| Compound | Space group | experimental value | Method | Remark | Energy of formation [eV/atom] |
|---|---|---|---|---|---|
| Ti2NbPd8 | C2/m, #12 | - | PET-MAD-S 1.6 (machine-learned potential) | - | -0.6 |
| In6CPN | P-1, #2 | - | PET-MAD-S 1.6 (machine-learned potential) | - | 0.3 |
| Ti6Co5Cu | Immm, #71 | - | MACE-MPA-0 (machine-learned potential) | - | -0.3 |
| LiMnCl3 | R-3 | - | DFT (PBEsol) | - | -1.4 |
| Ir3Se2Te4 | C2/m, #12 | - | DFT-LDA | doubtful: it includes the strain energy of another functional's geometry | -0.3 |
| SrCO3 | P21/m | SrCO3 (Pnma): formation enthalpy = -1220.1 kJ/mol (298 K) | TPSS | doubtful: it includes the strain energy of another functional's geometry | -2.3 |
| Cs2CdGeS3O | P1, #1 | - | rSCAN | doubtful: it includes the strain energy of another functional's geometry | -1.2 |
| LiScPdSn | F-43m, #216 | - | r²SCAN+D3(BJ) | - | -0.9 |
| Re4CrSi3 | I4/mcm, #140 | - | MACE-MPA-0 (machine-learned potential) | - | -0.2 |
| V2CrPd | Ama2, #40 | - | SOGGA | doubtful | 0.0 |
| MgPbSnSe3 | P3m1, #156 | - | PET-OMAD-S (machine-learned potential) | - | -0.7 |
| TaRu2 | Fd-3m, #227 | - | r2SCAN meta-GGA | doubtful: it includes the strain energy of another functional's geometry | -0.1 |
| Sc8Mg3ZnGa4 | Pm-3m, #221 | - | DFT (PBEsol) | - | -0.4 |
| Pb6STeSe4 | Cm, #8 | - | DFT (PBEsol) | - | -0.5 |
| La3NPBi | P21/m | - | SOGGA | doubtful: it includes the strain energy of another functional's geometry | -1.3 |
| VMoRu | P4/nmm, #129 | - | rev-vdW-DF2 | doubtful: it includes the strain energy of another functional's geometry | -0.1 |
| ZrW2MoS8 | Pmm2, #25 | - | GAM | doubtful: it includes the strain energy of another functional's geometry | -0.4 |
| Zr2GaN | R3m | - | HSE06 hybrid DFT | doubtful: it includes the strain energy of another functional's geometry | -1.2 |
| HfTiSnS6 | Cm, #8 | - | r²SCAN+D3(BJ) | - | -1.3 |
| Sn3Ge2Si | Cm | - | PET-OMAD-S (machine-learned potential) | - | 0.1 |
| K2CdGeSe4 | I-42m, #121 | - | DFT (PBEsol) | - | -0.8 |
| Cd2ZnS2Te | P3m1, #156 | - | r2SCAN meta-GGA | - | -0.7 |
| Fe2Ni5 | C2/m, #12 | - | DFT (PBEsol) | - | 0.0 |
| Nb2Mo2S7Se | Cm, #8 | - | rev-vdW-DF2 | - | -1.1 |
| Nb4B2SnAs | P-6m2, #187 | - | r2SCAN meta-GGA | - | -0.6 |
| Rb2Na2Cd2Te3Se | Pm | - | vdW-DF-cx | - | -0.9 |
| YSeF (yttrium selenide fluoride) | P4/nmm, #129 | - | SevenNet-0 (machine-learned potential) | - | -2.8 |
| MgCd3Sc6Ag2 | I4mm, #107 | - | r2SCAN meta-GGA | - | -0.3 |
| Ti6Ga2C | Fm-3m, #225 | - | DFT (PBEsol) | - | -0.5 |
| Pd4Au3 | Immm, #71 | - | HSE06 hybrid DFT | doubtful: it includes the strain energy of another functional's geometry | -0.1 |
| Co3Si2 | P-3m1, #164 | - | DFT (PBEsol) | - | -0.5 |
| ScSn3 | P63/mmc, #194 | - | r2SCAN meta-GGA | - | -0.2 |